Simulation summary

We ran r2SCAN+SOC on electron carriers in MgSc<sub>2</sub>O<sub>4</sub> in No. 227 and found that its thermopower S with 1e+18 carriers/cm³ at 600 K is -639 uV/K, its thermopower S with 1e+19 carriers/cm³ at 600 K is -441 uV/K, its thermopower S with 1e+20 carriers/cm³ at 600 K is -248 uV/K and its thermopower S with 1e+21 carriers/cm³ at 600 K is -91 uV/K.
We ran HSE06+SOC on electron carriers in Pb<sub>2</sub>CdUO<sub>6</sub> in No. 14 (remark: The electrons are so heavy that they may hop rather than move in bands, which the calculation assumes) and found that its thermopower S with 1e+18 carriers/cm³ at 600 K is -805 uV/K, its thermopower S with 1e+19 carriers/cm³ at 600 K is -606 uV/K, its thermopower S with 1e+20 carriers/cm³ at 600 K is -408 uV/K and its thermopower S with 1e+21 carriers/cm³ at 600 K is -208 uV/K.